Simulation summary

Se_Ge at the a-Ti0.50(Si,Ge)0.50/Si0.5Ge0.5 contact (plane 4, site 7, 1 Ge + 3 Si neighbours, wide sample 3) by HSE06 + SOC => bulk-to-site segregation energy -1.58 eV, electron barrier height shift -0.425 eV
silicon contacted by amorphous Ti0.50Si0.50 (sample 14) with P in place of Si at site 4 of plane 4 (4 neighboring Si atoms) by HSE06 + SOC => bulk-to-site segregation energy -0.39 eV, electron barrier height shift -0.519 eV
substitutional P on Ge site 1 of plane 2, with 2 Ge and 2 Si nearest neighbors, in sample 2 of an amorphous Ti0.50(Si,Ge)0.50 contact to Si0.5Ge0.5 by r2SCAN (VASP, relaxed) => bulk-to-site segregation energy -0.45 eV, electron barrier height shift -0.108 eV, dopant-induced volume change ΔV -1.24 Å^3
B for Ge in plane 3 (site 3, with 2 Ge and 2 Si as neighbours) at a contact of amorphous Ti0.50(Si,Ge)0.50 on Si0.5Ge0.5, sample 3 by HSE06 + SOC => bulk-to-site segregation energy -0.41 eV, electron barrier height shift 0.439 eV
silicon contacted by amorphous Ti0.33Si0.67 (sample 3) with As in place of Si at site 1 of plane 4 (4 neighboring Si atoms) by r2SCAN (our DFT code, on VASP's structure, k points: 4) => bulk-to-site segregation energy -0.43 eV, electron barrier height shift -0.839 eV
Sb-doped a-Ti0.50Si0.50/Si contact (sample 3, dopant on Si site 4 in the film, coordination 7 Ti + 3 Si) by HSE06 + SOC => bulk-to-site segregation energy 0.51 eV, electron barrier height shift 0.01 eV
silicon contacted by amorphous Co0.50Si0.50 (sample 2) with As in place of Si at site 2 of plane 4 (4 neighboring Si atoms) by r2SCAN (our DFT code, on VASP's structure, cutoff ev: 600) => bulk-to-site segregation energy -0.65 eV, electron barrier height shift -0.840 eV
silicon contacted by amorphous Ti0.50Si0.50 (sample 16) with B in place of Si at site 2 of plane 3 (4 neighboring Si atoms) by r2SCAN (our DFT code, unrelaxed, k points: 2) => bulk-to-site segregation energy -0.38 eV, electron barrier height shift 0.366 eV
Ga_Ge at the a-Ti0.50(Si,Ge)0.50/Si0.5Ge0.5 contact (plane 3, site 5, 2 Ge + 2 Si neighbours, wide sample 7) by r2SCAN (VASP, relaxed, cells: 2) => bulk-to-site segregation energy -0.21 eV, electron barrier height shift 0.169 eV, dopant-induced volume change ΔV -2.21 Å^3
Al for Si in plane 4 (site 4, with 4 Si as neighbours) at a contact of amorphous Ti0.50Si0.50 on Si, sample 9 by HSE06 + SOC => bulk-to-site segregation energy -1.22 eV, electron barrier height shift 0.660 eV
Sn for Si in plane 4 (site 1, with 4 Si as neighbours) at a contact of amorphous Ti0.50Si0.50 on Si, sample 14 by r2SCAN (our DFT code, on VASP's structure, k points: 4, spin orbit: False) => bulk-to-site segregation energy -0.05 eV, electron barrier height shift 0.009 eV
S substituting for Ge in atomic layer 1 (site 7, coordinated by 3 Ti, 2 Ge and 1 Si) in wide sample 3 of the interface between Si0.5Ge0.5 and amorphous Ti0.50(Si,Ge)0.50 by HSE06 + SOC => bulk-to-site segregation energy -2.31 eV, electron barrier height shift -0.047 eV